DFT results

| Formula | Symmetry | System | Functional | Remark | Specific surface energy [J/m²] |
|---|---|---|---|---|---|
| CdGaNO (110) | Pca2$_1$, orthorhombic | 8.9 Å slab | HSE06 | - | 1.48 |
| FeSc$_5$ (100) | C2/m, monoclinic | 15.3 Å slab | HSE06 | doubtful: it includes the strain energy of another functional's geometry | 1.11 |
| AsNiO$_4$ (100) | I4$_1$md, tetragonal | 9.3 Å slab | GAM | doubtful: it includes the strain energy of another functional's geometry | 0.28 |
| BaScSi (100) | P4/nmm, tetragonal | 4.8 Å slab | WC | doubtful: it includes the strain energy of another functional's geometry | 0.82 |
| AsCdGaS (11$\bar{2}$0) | R3m, rhombohedral | 4.0 Å slab | PET-MAD-S 1.6 (machine-learned potential) | - | 0.45 |
| AuBa$_2$Sr$_6$ (111) | Fm$\bar{3}$m, cubic | 14.1 Å slab | r2SCAN | - | 0.33 |
| La5Zn4Al | P4/mmm | (110) surface, 10.4 Å film | HSE06 | doubtful: it includes the strain energy of another functional's geometry | 0.81 |
| Cd$_5$S$_4$Se (11$\bar{2}$0) | R$\bar{3}$m, rhombohedral | 7.7 Å slab | vdW-DF | doubtful: it includes the strain energy of another functional's geometry | 0.57 |
| Ag$_4$AuPd (010) | C2/m, monoclinic | 6.1 Å slab | LDA | doubtful: it includes the strain energy of another functional's geometry | 1.59 |
| Ba4SbBr5 | C2/m | (010) surface, 9.8 Å film | mBEEF | doubtful: it includes the strain energy of another functional's geometry | 0.36 |
| HfCrAl4 | Pmma | (001) surface, 19.7 Å film | HSE12 | doubtful: it includes the strain energy of another functional's geometry | 0.74 |
| Mg$_2$Pd$_3$Pt (010) | Cmmm, orthorhombic | 6.1 Å slab | r2SCAN+SOC | - | 1.46 |
| ZrAsS | Immm | (100) surface, 8.9 Å film | MS0 | doubtful: it includes the strain energy of another functional's geometry | 1.17 |
| Ag$_4$Mg$_2$Sr (100) | I4/mmm, tetragonal | 10.7 Å slab | BLYP | doubtful: it includes the strain energy of another functional's geometry | 0.56 |
| CoFePt (100) | I4mm, tetragonal | 6.7 Å slab | PBEsol | - | 2.42 |
| CsBiSTe | R3m | (11-20) surface, 13.0 Å film | sX-LDA | doubtful: it includes the strain energy of another functional's geometry | 0.32 |
| Mn$_6$PdRh$_5$ (010) | Cmmm, orthorhombic | 12.7 Å slab | HSE06 | doubtful: it includes the strain energy of another functional's geometry | 1.78 |
| AsCuZn (110) | F$\bar{4}$3m, cubic | 6.1 Å slab | r2SCAN+rVV10 | - | 1.06 |
| Bi$_3$Se$_3$Te (010) | P2$_1$/m, monoclinic | 6.1 Å slab | HSE06 | doubtful: it includes the strain energy of another functional's geometry | 0.27 |
| NiWO4 | P21/c | (010) surface, 7.0 Å film | BEEF-vdW | doubtful: it includes the strain energy of another functional's geometry | 0.73 |
| WCr | Imma | (001) surface, 4.3 Å film | r2SCAN | - | 3.26 |
| Ag$_3$Cu$_2$ (110) | P4mm, tetragonal | 4.0 Å slab | r2SCAN | - | 1.17 |
| AlGe$_2$LaTi (100) | I$\bar{4}$m2, tetragonal | 8.1 Å slab | PBEsol | - | 1.51 |
| CaMg$_3$ (10$\bar{1}$1) | P6$_3$/mmc, hexagonal | 15.7 Å slab | PBEsol | - | 0.71 |
| CN$_2$Ti$_3$ (100) | P4/nmm, tetragonal | 7.5 Å slab | HSE06 | doubtful: it includes the strain energy of another functional's geometry | 3.28 |
| IrNi5 | Cm | (010) surface, 6.4 Å film | PET-OMat-S (machine-learned potential) | - | 2.39 |
| Br$_4$Fr$_5$I (100) | Immm, orthorhombic | 10.5 Å slab | PET-MAD-S 1.6+D3(BJ) (machine-learned potential) | - | 0.20 |
| TaNi4Ga | C2/m | (010) surface, 15.5 Å film | r2SCAN+rVV10 | doubtful: it includes the strain energy of another functional's geometry | 2.89 |
| Bi$_2$Rh$_2$Y (010) | Pmmn, orthorhombic | 9.5 Å slab | r2SCAN | - | 0.78 |
| Pb4SnS5 | I4/m | (110) surface, 13.1 Å film | r2SCAN | - | 0.26 |
| IrZr (001) | Cmcm, orthorhombic | 8.6 Å slab | PET-MAD-S 1.6 (machine-learned potential) | - | 2.22 |
| YbPt3 | Pm-3m | (111) surface, 4.7 Å film | HSE06 | doubtful: it includes the strain energy of another functional's geometry | 1.19 |